Relaxed structures from a DFT study of the aqueous cleavage of the Sc-O bond of Sc(OH)2(H2O)-OSc(OH)2(H2O) (a cluster model of Sc2O3) by H3PO4; 3 further explicit waters

They can include metastable forms and fragments. Learned potentials proposed many of the starting structures.

An intermediate (17 H, 14 O, 1 P and 2 Sc atoms, singlet), relaxed in B3LYP-D4 in a continuum of water:
34
pbc="F F F"
O 2.063 3.157 -0.715
Sc 2.011 1.237 -1.284
O -0.119 1.7 -1.767
O 3.938 0.973 -1.526
O 1.537 0.111 0.373
Sc -0.252 -0.783 0.921
O -0.805 1.102 1.836
O -1.889 -1.573 2.11
O 0.936 -1.791 2.487
O -1.384 -0.349 -0.791
P -1.186 -1.773 -1.475
O -0.287 -2.417 -0.349
O -2.51 -2.499 -1.618
O -0.437 -1.633 -2.794
O 1.617 -0.125 -2.939
O 0.133 3.427 1.082
O -3.751 -2.742 0.698
H 0.565 -2.547 2.971
H -0.458 2.495 -1.328
H 4.384 0.257 -1.998
H -1.725 1.26 2.099
H -0.423 1.991 1.547
H -2.655 -2.01 1.614
H 1.885 -1.967 2.383
H 0.449 3.959 1.827
H 2.278 -0.005 0.988
H -0.701 0.94 -1.454
H 2.903 3.592 -0.512
H 2.356 -0.685 -3.22
H 0.904 3.372 0.439
H -3.331 -2.661 -0.214
H -2.269 -1.062 2.841
H -4.566 -2.22 0.653
H 0.788 -0.733 -2.887

An intermediate (17 H, 14 O, 1 P and 2 Sc atoms, singlet), relaxed in B3LYP-D4 in a continuum of water:
34
pbc="F F F"
O -2.239 0.269 -0.343
Sc -1.345 -1.545 -1.265
O -1.691 -2.337 0.74
O -1.097 -3.142 -2.341
O 0.609 -1.295 -0.586
Sc 1.182 0.004 0.956
O 3.04 -1.202 1.108
O -0.106 -0.951 2.195
O -3.517 -1.739 -1.779
O 0.13 2.108 -2.015
P 0.755 2.251 -0.629
O -0.174 1.561 0.464
O 2.026 1.348 -0.46
O 1.04 3.699 -0.257
O -0.9 -0.097 -2.825
O 2.134 1.141 2.581
O 2.262 3.733 2.096
H 1.864 0.976 3.497
H -1.507 -3.28 0.869
H -1.708 -3.633 -2.905
H -1.091 -1.826 1.407
H 3.291 -1.8 0.386
H -0.535 -0.536 2.956
H -3.866 -2.59 -2.087
H -4.211 -1.342 -1.228
H -0.473 0.783 -2.503
H 1.223 -1.219 -1.332
H 3.863 -0.801 1.43
H -1.486 0.866 -0.017
H -0.372 -0.406 -3.576
H 2.18 2.14 2.462
H 1.726 4.261 2.706
H -2.796 0.818 -0.915
H 1.787 3.783 1.21

An intermediate (17 H, 14 O, 1 P and 2 Sc atoms, singlet), relaxed in B3LYP-D4 in a continuum of water:
34
pbc="F F F"
O -3.03 -0.042 -1.327
Sc -1.732 -1.578 -1.399
O -2.289 -2.175 0.635
O -2.338 -3.105 -2.43
O 0.19 -1.76 -0.605
Sc 0.892 -0.533 0.934
O 2.559 -1.95 1.382
O -0.37 -1.434 2.207
O 2.343 0.161 -0.658
O 0.485 1.582 -1.899
P -0.315 2.113 -0.696
O -0.265 1.05 0.438
O 0.135 3.474 -0.218
O -1.849 2.24 -1.117
O -0.682 -0.481 -2.984
O 1.91 0.777 2.357
O 1.692 3.365 1.939
H 2.804 0.58 2.677
H -1.606 -1.897 1.343
H -3.178 -3.222 -2.895
H -3.163 -1.925 0.969
H 3.474 -1.717 1.158
H -0.627 -1.043 3.054
H 1.775 0.734 -1.257
H 3.079 0.721 -0.368
H -1.216 -0.182 -3.737
H 0.861 -1.999 -1.262
H 2.595 -2.383 2.25
H -3.755 -0.071 -0.687
H -0.204 0.34 -2.625
H 1.847 1.775 2.231
H 1.221 3.807 2.66
H -2.331 1.338 -1.212
H 1.091 3.442 1.141

An intermediate (17 H, 14 O, 1 P and 2 Sc atoms, singlet), relaxed in B3LYP-D4 in a continuum of water:
34
pbc="F F F"
O 0.162 1.84 1.253
Sc -0.431 -0.001 1.972
O -1.452 -2.01 2.258
O -0.695 0.495 3.845
O -0.411 -0.756 -0.274
Sc 1.305 -0.123 -1.691
O 0.43 -1.823 -2.838
O 2.068 1.432 -0.385
O 2.735 -0.041 -2.994
O -0.08 1.222 -2.319
P -1.473 1.782 -1.911
O -1.193 2.87 -0.761
O -2.273 0.629 -1.266
O -2.176 2.489 -3.03
O 1.341 -0.981 1.995
O 2.255 -1.529 -0.312
O -2.556 0.519 1.369
H 2.887 1.226 0.092
H -0.993 -2.803 1.937
H -0.94 -0.082 4.582
H -2.372 -2.099 1.961
H -2.899 1.324 1.786
H 1.364 1.662 0.327
H 0.59 -1.847 -3.795
H 3.164 -0.703 -3.551
H 1.963 -1.364 0.666
H -1.241 -0.336 -0.722
H -0.506 -2.048 -2.716
H -0.695 2.489 0.033
H 3.224 -1.559 -0.321
H 1.732 -1.369 2.789
H -0.547 -1.718 -0.263
H 0.32 2.541 1.902
H -2.606 0.673 0.383

The products' complex (17 H, 14 O, 1 P and 2 Sc atoms, singlet), relaxed in B3LYP-D4 in a continuum of water:
34
pbc="F F F"
O -2.832 -1.651 -1.351
Sc 1.964 1.845 -0.051
O 1.625 0.432 1.558
O 0.845 1.948 -1.694
O 0.34 2.822 1.042
Sc -1.893 -0.343 0.266
O -2.004 -2.194 1.489
O -0.976 0.721 1.766
O -1.579 1.211 -1.227
O 0.147 -3.421 0.666
P 0.794 -2.38 -0.222
O -0.149 -1.201 -0.515
O 1.05 -3.142 -1.633
O 2.147 -1.871 0.28
O 3.311 3.228 -0.028
O -3.748 0.197 0.69
O 3.186 0.225 -0.852
H -3.674 -1.395 -1.756
H 1.843 -0.492 1.253
H 1.182 1.659 -2.553
H 0.645 0.419 1.787
H -1.196 -2.764 1.284
H -1.395 0.77 2.637
H -0.627 1.51 -1.449
H -2.124 2.011 -1.18
H -0.164 3.508 0.577
H -0.323 2.116 1.353
H -2.046 -2.097 2.452
H 3.938 3.447 0.675
H -2.261 -1.947 -2.077
H -4.575 -0.161 0.342
H 2.876 -0.675 -0.508
H 1.524 -2.595 -2.282
H 4.148 0.261 -0.738

The products' complex (17 H, 14 O, 1 P and 2 Sc atoms, singlet), relaxed in B3LYP-D4 in a continuum of water:
34
pbc="F F F"
O -1.036 -1.362 -0.801
Sc 0.517 -2.056 0.599
O -0.575 -3.934 0.231
O 1.725 -3.092 1.69
O 1.394 -0.113 0.948
Sc -1.345 2.044 0.283
O -0.704 1.146 2.021
O -2.489 3.613 0.53
O 0.619 3.231 0.5
O -0.596 1.763 -1.635
P 0.748 1.24 -2.177
O 1.083 2.09 -3.511
O 1.852 1.477 -1.148
O 0.647 -0.194 -2.667
O 1.699 -2.085 -1.225
O -2.661 0.533 -0.072
O -0.902 -1.411 2.116
H -1.717 -0.673 -0.483
H -0.197 -4.81 0.402
H 1.883 -4.024 1.882
H -1.211 -4.032 -0.495
H -0.793 -1.774 3.008
H -2.161 4.511 0.675
H 0.595 4.118 0.108
H 1.25 2.709 -0.066
H 2.666 -2.081 -1.158
H 1.655 0.439 0.155
H -0.925 -0.392 2.207
H 1.173 3.045 -3.35
H 1.433 -1.345 -1.86
H -3.248 0.257 0.646
H 0.744 0.457 1.449
H -0.63 -0.965 -1.607
H -0.491 1.67 2.806

The reactants' complex (17 H, 14 O, 1 P and 2 Sc atoms, singlet), relaxed in B3LYP-D4 in a continuum of water:
34
pbc="F F F"
O 0.849 -2.459 0.563
Sc 1.819 -1.134 -0.638
O 0.734 -1.915 -2.346
O 3.649 -1.754 -0.772
O 1.531 0.331 0.808
Sc -0.126 0.578 2.046
O -0.661 2.196 0.709
O 0.608 1.607 3.515
O -1.355 -0.787 0.807
O -0.474 1.645 -1.796
P -1.566 0.735 -2.395
O -2.554 1.692 -3.271
O -2.483 0.156 -1.335
O -0.963 -0.289 -3.35
O 1.903 0.64 -1.952
O 0.399 -1.396 2.878
O -2.113 0.754 3.033
H 0.655 -1.972 2.082
H 0.29 -2.769 -2.228
H 4.441 -1.211 -0.89
H 0.044 -1.279 -2.767
H -0.618 2.002 -0.293
H 0.329 1.843 4.409
H -1.789 -0.422 -0.032
H -0.815 -1.565 0.541
H 0.993 1.096 -1.949
H 2.008 1.153 0.621
H -1.476 2.697 0.868
H -2.102 2.122 -4.015
H 2.13 0.489 -2.882
H 1.151 -1.408 3.49
H -2.926 0.52 2.556
H 0.82 -3.409 0.386
H -2.331 1.512 3.599

An intermediate (17 H, 14 O, 1 P and 2 Sc atoms, singlet), relaxed in B3LYP-D4 in a continuum of water:
34
pbc="F F F"
O -2.55 -0.106 -0.416
Sc -1.719 -1.762 -1.215
O -2.036 -2.676 0.766
O -2.463 -3.226 -2.251
O 0.293 -1.73 -0.663
Sc 0.95 -0.424 0.84
O 2.545 -1.69 1.645
O -0.374 -1.2 2.09
O 2.58 0.213 -0.501
O -0.836 1.981 -2.356
P -0.049 2.345 -1.104
O -0.33 1.09 -0.043
O 1.463 2.336 -1.297
O -0.554 3.592 -0.4
O -1.293 -0.491 -2.93
O 1.603 1.188 2.14
O 0.518 3.581 2.04
H 2.543 1.307 2.343
H -1.819 -3.616 0.858
H -3.196 -3.269 -2.88
H -1.434 -2.172 1.412
H 3.482 -1.461 1.534
H -0.566 -0.915 2.993
H 2.826 -0.372 -1.233
H 2.224 1.083 -0.918
H -1.07 0.486 -2.731
H 0.898 -1.766 -1.421
H 2.459 -2.106 2.518
H -1.29 0.701 -0.157
H -0.723 -0.782 -3.657
H 1.187 2.108 2.109
H -0.199 3.664 2.687
H -3.142 0.448 -0.945
H 0.076 3.642 1.142

An intermediate (17 H, 14 O, 1 P and 2 Sc atoms, singlet), relaxed in B3LYP-D4 in a continuum of water:
34
pbc="F F F"
O -0.348 -0.048 2.998
Sc -1.263 -1.382 1.785
O 1.273 2.951 -2.748
O -2.927 0.004 1.553
O 0.55 -1.735 0.837
Sc 1.724 -0.301 -0.113
O 1.106 -1.243 -1.988
O 3.481 -1.106 0.06
O 2.627 1.359 -1.185
O -1.16 1.946 -2.564
P -1.479 0.906 -1.518
O -0.219 0.928 -0.407
O -2.733 1.191 -0.714
O -1.387 -0.539 -2.019
O -1.816 -2.878 2.886
O 1.658 0.844 1.726
O -2.117 -2.169 -0.105
H 0.868 0.542 2.324
H 0.337 2.599 -2.682
H -3.019 0.683 2.239
H 1.233 3.858 -2.41
H 0.127 -1.039 -2.138
H -2.896 0.498 0.657
H 3.533 1.287 -1.523
H 2.127 1.998 -1.787
H 3.695 -1.929 0.521
H 0.642 -2.627 0.469
H 1.575 -0.983 -2.797
H -1.665 -2.982 3.836
H -0.848 0.629 3.476
H 2.455 0.851 2.278
H -1.873 -1.593 -0.899
H -0.183 1.76 0.094
H -3.079 -2.284 -0.14
